Computed values

Compound  Symmetry  Case  Method  Remark  Result  measured
Al(CH3)F2 adsorbed on Al-terminated Ni2Al3(10-11)  -  -  rev-vdW-DF2  this method missed its lab check on binding energies  ΔG of adsorption at 200 °C and a pressure of 10 Pa, harmonic adsorbate model -0.99 eV; ΔG of adsorption at 300 °C and a pressure of 10 Pa, harmonic adsorbate model -0.72 eV; ΔG of adsorption at 400 °C and a pressure of 10 Pa, harmonic adsorbate model -0.46 eV  -
sphalerite (ZnS)  -  Sc dopant on a Zn site (ScZn), spin state with total moment 0 μB for defect charge +1 and 1 μB for defect charge 0  r²SCAN  this method missed its lab check  charge-state transition level (+/0) referenced to the VBM 2.63 eV; donor ionization energy (+/0) 0.08 eV  ZnS (phase not stated): defect level below the conduction band 0.35 eV (for Sc, donor, on Zn site)
Ir growth on Ir(111) by thermal ALD, half-cycle A: Ir(CH2CHCH2)(CO)3, half-cycle B: CH3CH2OH  -  doses: 10 Pa for 2 s then 100 Pa for 10 s, with 5 s purges  a mean-field microkinetic model on optB88-vdW//rev-vdW-DF2 (worse than guessing on published processes)  this model missed its lab check; the model has no sink for the precursor's carbon, so any that stays limits growth; unlimited, CVD-like growth from an endless supply of gas, with solid C favoured  net Ir gain per ALD cycle at a substrate temperature of 100 °C 2.9 atoms/nm²; net Ir gain per ALD cycle at a substrate temperature of 300 °C 14 atoms/nm²; net Ir gain per ALD cycle at a substrate temperature of 400 °C 1400 atoms/nm²  -
α-Ga2O3 (R-3c) with F/(F+O) = 2.08% (1.3×10²¹ cm⁻³)  -  periodic dopants in the neutral charge state, lattice vectors of the r2SCAN-relaxed undoped host, spin-orbit effects omitted  HSE06 on r2SCAN geometries  this method missed its lab check  height of the Fermi level above the valence band top 5.758 eV; m*_opt (electrons) 0.414 mₑ; bare plasma energy 2.08 eV  -
HfO2  #29  F dopant on an O site complexed with a H interstitial (F(O)–H(i)), charge -1, spin 1/2, on the O site with 3 Hf at a mean 2.10 Å, about C1 symmetry, nucleus: H with 3 Hf at 1.98 to 2.19 Å, 1 F at 2.09 Å and 1 O at 2.22 Å, part of the defect, 1.98 Å from the atom with the most spin  DD-PBE0 on HSE06 geometries  this charge is never the stable one; the electron may be partly the host's own  A_iso(¹H) -20.1 MHz; electron–nuclear dipolar coupling A_dip of ¹H (A∥ = A_iso + 2A_dip) 5.81 MHz; spin density integrated over the atom's Voronoi cell 0.086 electrons  -
aqueous conversion of [Co(NH3)5(H2O)]²⁺ (octahedral, quartet) to [Co(NH3)5(H2O)]²⁺ (octahedral, doublet)  -  -  ωB97M-V/SMD//B3LYP-D4 with 12 explicit outer waters and a learned potential's vibrations  not checked against measurements; unsure by about 10 kJ/mol  standard-state Gibbs free energy change (25 °C) 26.0 kJ mol⁻¹  -
wurtzite GaN alloyed with Be and Ge at 25% and 25% of the cation sites, respectively  -  zero stress, one Ga24Be12Ge12N48 special quasirandom structure (SQS), single-domain  r²SCAN  not checked against measurements  elastic tensor component C11 368 GPa; elastic tensor component C12 118 GPa; elastic tensor component C13 87 GPa; elastic tensor component C33 406 GPa; elastic tensor component C44 107 GPa  -
pristine α-Al2O3(0001)  -  intact adsorbed SiH2, coverage = 0.73/nm2  r2SCAN on r2SCAN+rVV10 geometries  at best metastable, as a reacted form is lower  change in vacuum level on adsorption (after minus before) 0.14 eV  -
zircon-type ZrSiO4  -  Re dopant on a Si site (ReSi), under the most favourable growth conditions for the dopant, Δμ_Re = -0.71 eV and Δμ_Si = -5.08 eV relative to the elemental phases  r2SCAN with HSE06 band edges  not checked against measurements  formation energy (charge -3, Fermi level at VBM) 19.29 eV; formation energy ΔEf with the Fermi level at the center of the bandgap 2.83 eV  -
diffusion of boron along the Σ5 (210)[001] symmetrical tilt grain boundary in body-centered cubic molybdenum  -  -  GGA-PBEsol  the same calculation in r2SCAN missed its lab check  relative energy of substitutional B, referenced to the most stable B state there 0.00 eV  -
a bilayer of GaSe-type GaInS2 (S-In-Ga-S from the bottom) on HfSe2 in AbC AbbA stacking  -  sites lettered from the bottom, anions in capitals, strained to a common lattice  r2SCAN+rVV10  not checked against measurements  calculated E_gap 0.9 eV  -
amorphous InGaO_x (In/Ga = 1/2)  -  O atom (bonded to 2 In and 1 Ga at 1.84 to 2.16 Å), quenched sample no. 4, free of defects  LAK on r2SCAN geometries  such values missed their lab check; a learned potential made the glass  ¹⁷O quadrupolar coupling constant C_Q 5.73 MHz  -
methyl-terminated OSG (SiCOH) with Me/Si = 1.0 (Si22C22O33H66 cell)  -  reaction Si-O + CH3OH → Si-OCH3 + H-O of one molecule with one Si-O bond, one 1.63 Å bond in a 132° Si–O–Si bridge, selected for low TS energy, attack at the Si center bearing 3 O and 1 C, leaving O shared by 2 Si, evaluated with the still intact molecule next to the bond  r2SCAN+rVV10  the glass is a bond-switching model  distance between the attacked Si and the leaving O 1.64 Å; distance between the attacked Si and the O of the molecule 3.36 Å; r(O_mol···H_transferred) 0.97 Å; O(leaving)–H(transferred) distance 1.82 Å  -
amorphous In-Zn oxide (In:Zn = 2:1)  -  O atom (bonded to 3 In and 1 Zn; 3.38 Å from the defect) at interstitial H (charge -1; as a hydroxyl; nearest metals Zn at 2.5 Å, Zn at 2.6 Å, Zn at 2.6 Å, In at 2.7 Å and In at 2.8 Å)  r²SCAN  such values missed their lab check; a learned potential made the glass; it may ionize in a larger cell; metals trap two of the electrons, and in HSE06 such forms are almost never as stable as charge +1; the sign means little, as η is near 1  ¹⁷O quadrupolar coupling constant C_Q 1.83 MHz; η (EFG) 0.91  -
HfO2 on (001)-oriented Si  -  O vacancy (charge +2; 6.6 Å into the amorphous HfO2 from the interface; nearest its centre are O at 1.9 Å, Hf at 2.1 Å and Hf at 2.4 Å) in a stack  PBEsol on HSE06 geometries  atoms' shifts narrowly missed their lab check; one small model of the interface  initial-state O 1s XPS shift produced by the defect at a single atomic site 1.9 Å from its center 0.70 eV; initial-state Hf 4f XPS shift produced by the defect at a single atomic site 2.1 Å from its center 0.62 eV; initial-state Hf 4f XPS shift produced by the defect at a single atomic site 2.4 Å from its center 0.14 eV; defect-induced O 1s core-level binding energy shift (initial-state approximation, single atom at 2.5 Å from the defect centre, lower-valued of 2 groups there) 0.23 eV; initial-state O 1s core-level shift (CLS) in binding energy due to the defect for a single atom at 2.5 Å from its centre (higher in value of 2 inequivalent sites there) 0.41 eV; initial-state O 1s XPS shift produced by the defect at a single atomic site 2.8 Å from its center 0.34 eV  -
polar orthorhombic (Pca21) Hf0.25Zr0.75O2 with Sr on 3.12% of the cation sites and compensating vacancies on 1.56% of the O sites  -  zero stress, one Zr24Hf7SrO63 SQS supercell, coherent switching path through the t-phase  r2SCAN+rVV10  -  volume per cation site at the transition state 34.07 Å3; calculated E_gap (at the transition state) 4.2 eV  -
initially bare Pd(111), after adsorbing 3.8 Cl per nm²  -  removal of one surface atom as Pd(g), 0.79 nm² cell  r2SCAN+rVV10  not checked against measurements; an upper bound; its electronic state is in doubt; r2SCAN+rVV10's magnetism here may be an artefact  energy required for removal at the least strongly held site found, any ligands being taken from the surface 5.26 eV  -
La atom dissolved interstitially in amorphous Y2Si2O7  -  net charge +1, Fermi energy at midgap, cell average over ground-state sites  HSE06 on r2SCAN geometries  not checked against measurements; a learned potential made the glass  insertion energy relative to an isolated La atom -6.47 eV  -
the gas-phase dissociation Hf(iPr)(NMe2)3⁺ → Hf(NMe2)3 + iPr⁺  -  -  ωB97M-V//ωB97X-D3(BJ)  not checked against measurements  fragmentation energy at 0 K 3.41 eV  -
gas-phase dissociative ionization e⁻ + SnMe(NMe2)2 → SnMe(NMe2) + NMe2⁺ (rearranged) + 2 e⁻  -  -  PBE0-D3(BJ)//ωB97X-D3(BJ)  not checked against measurements  thermochemical onset at 0 K 6.90 eV  -
β-Si3N4  -  Mg dopant on a Si site complexed with a Ti dopant on a Si site (MgSi–TiSi), spin state with total moment 0 μB for defect charge -2 and 1 μB for defect charge -3  HSE  the pair isn't bound at some charges  configuration coordinate displacement ΔQ for the -2/-3 transition 1.10 amu^½ Å; largest single-atom relaxation between charge states -2 and -3 0.10 Å  -
Zn2SnO4 (P4122) doped to 1.5×10²¹ cm⁻³ with W on the Sn sublattice (12.5% of sites)  -  periodic dopants in the neutral charge state, lattice vectors of the r2SCAN-relaxed undoped host, spin-orbit effects omitted  LAK on r2SCAN geometries  not checked against measurements; dopant states pin the Fermi level, so the carrier count is an estimate  fraction of the conduction band edge state on tungsten 11 %; minority-spin CBM minus majority-spin CBM 0.063 eV  -
ordered Hf0.5Zr0.5O2  #7  F dopant on an O site complexed with a Sc dopant on a Hf site (FO–ScHf), polar orthorhombic phase, Hf and Zr in alternate (001) planes, charge 0, on the O site with 2 Hf at 2.04 to 2.13 Å and 1 Zr at 2.17 Å, atom: Sc with 6 O at 2.11 to 2.31 Å and 1 F at 2.15 Å, part of the defect  HSE06 ΔSCF on r2SCAN geometries  such values missed their lab check, which had only other elements  Sc 2p binding energy minus that of scandium substituting for hafnium in charge state -1 0.39 eV  -
hydroxylated α-cristobalite SiO2(101) (single silanols, 4.9 OH/nm²)  -  reaction O-Si(SiCl3)(OH)2* + H2O → O-Si(OH)3* + SiHCl3 (co-reactant's ligand exchange; following O-H* + Si2Cl6 → O-Si(SiCl3)Cl2* + HCl and then O-Si(SiCl3)Cl2* + H2O → O-Si(SiCl3)Cl(OH)* + HCl and then O-Si(SiCl3)Cl(OH)* + H2O → O-Si(SiCl3)(OH)2* + HCl; the grafted Si is bonded to one O of the surface; SiCl3 = trichlorosilyl), A_cell = 1.63 nm²  transition-state theory on r2SCAN+rVV10  this method missed its lab check on barriers; a higher saddle may lie on the way  log10 reaction rate (s⁻¹ per free site, from the gas, 1 Torr, 100 °C) -3.9; log10 reaction rate (s⁻¹ per free site, from the gas, 1 Torr, 200 °C) -2.8; log10 reaction rate (s⁻¹ per free site, from the gas, 1 Torr, 300 °C) -2.1; log10 reaction rate (s⁻¹ per free site, from the gas, 1 Torr, 400 °C) -1.7; base-10 log of the elementary-step rate constant, in s⁻¹, from the adsorbed initial state at 100 °C -3.2; base-10 log of the elementary-step rate constant, in s⁻¹, from the adsorbed initial state at 200 °C -0.1  -